crystal & space group & case & method & remark & computed band gap [eV] & expt. \\
\hline
marcasite-type RuAs$_2$ & - & - & HSE06 & - & 1.04 & optical gap 0.8 eV (powder, 295 K, approximate, diffuse reflectance) \\
(100)-oriented PtPdGe$_2$ surface & Pmn2$_1$ & film thickness 5.5 Å & r²SCAN & - & 0.00 & - \\
(110)-oriented zinc-blende ZnS surface & - & film thickness 9.6 Å & r²SCAN & - & 2.85 & bulk ZnS (sphalerite, F-43m): band gap 3.6 eV (at Γ) \\
(11-20)-oriented ordered Mg$_{0.5}$Zn$_{0.5}$O surface & R-3m & film thickness 7.5 Å & PBE & - & 0.87 & Mg0.5Zn0.5O (alloy): band gap 4.5 eV (film) \\
Pb$_2$Cd$_3$HgSe$_2$Te$_4$ & Cm & - & PBE0 & - & 2.15 & - \\
ordered Al$_{0.25}$In$_{0.75}$Se & P1 & - & PBEsol & - & 1.13 & - \\
Cd2SSe & Pmn21 & - & GLLB-SC & - & 1.68 & - \\
Na3SI & Pm-3m & - & WC & - & 2.52 & - \\
TaNbO5 & P21/m & (010) surface, 9.6 Å film & HSE06@PBE & - & 4.08 & - \\
4Hc-TaSe$_2$ & - & nanosheet, 1L & rev-vdW-DF2 & - & 0.00 & bulk TaSe2 (2H, P63/mmc): band gap 0 eV (a metal, no gap) \\
La$_3$Pt$_3$In$_2$Ga & Amm2 & - & LDA & - & 0.00 & - \\
(100)-oriented α-PbO2-type GeO$_2$ surface & Pbcn & film thickness 8.8 Å & revPBE & - & 1.71 & bulk GeO2 (rutile, P42/mnm): band gap 4.68 eV \\
(0001)-oriented PaPt$_3$ surface & P6$_3$/mmc & film thickness 7.5 Å & r2SCAN+SOC & - & 0.00 & - \\
(110)-oriented MnZn surface & Pm-3m & film thickness 17.0 Å & LDA & not the ground state & 0.00 & - \\
LiIn & Pm-3m & (110) surface, 4.7 Å film & r²SCAN & - & 0.00 & - \\
(11-20)-oriented In$_2$GaSb$_3$ surface & P3m1 & film thickness 4.5 Å & PBEsol & - & 1.03 & - \\